[rev-vdW-DF2] step Rh(CH₂CHCH₂)(CO)₂* + H* → Rh(CO)₂* + CH₃CHCH₂* on Rh(211) with a preadsorbed H coverage of 11.2 nm⁻², surface cell area 1.07 nm² (remark: the layer rearranges into a higher form than its reference, and a lower one may exist; the barrier may be too low, as DFT didn't follow the whole path; DFT didn't follow the whole path): length of the breaking Rh-C bond in the transition state = 2.14 angstrom, C-H separation at the saddle point for the nascent bond = 1.50 angstrom, imaginary frequency of the transition state (magnitude, rigid slab) = 842 cm⁻¹, net Bader charge of the adsorbate at the transition state = -0.12 e, change in forward activation energy on including zero-point energy = -0.02 eV